Calculated properties

LaCuAl5 in P4/mmm / DFT (r2SCAN) / density 4.180 g/cm³ / mean distance to the nearest neighbour 2.711 Å / lattice constant a 4.369 Å / lattice constant c 7.021 Å / mean distance from the Cu site to its 8 nearest neighbours 2.565 Å
RbLiF2 (rubidium lithium fluoride) in #63 / DFT (r2SCAN) / density 3.568 g/cm³ / mean distance to the nearest neighbour 2.110 Å / lattice constant a 3.412 Å / lattice constant b 12.13 Å / lattice constant c 5.868 Å / mean distance from the F site to its 2 nearest neighbours 1.899 Å